DFT results

- Nb3Se4 (space group P63/m), r2SCAN structure: r2SCAN meta-GGA specific Sharvin conductance, (0001) plane 0.299 ×10¹⁵ S/m², specific Sharvin conductance, (10-10) plane 0.0529 ×10¹⁵ S/m², specific Sharvin conductance, (11-20) plane 0.0522 ×10¹⁵ S/m², specific Sharvin conductance, (10-11) plane 0.279 ×10¹⁵ S/m²
- aqueous speciation reaction [Hf(OH)4(H2O)2] + NH3 = [Hf(NH3)(OH)4(H2O)] + H2O: r2SCAN-D4/SMD//B3LYP-D4 with no outer waters (remark: not checked against measurements, and ωB97M-V/SMD's mean absolute error on binding constants is 8.1 log units) log10(Keq) at T = 25 °C 2.7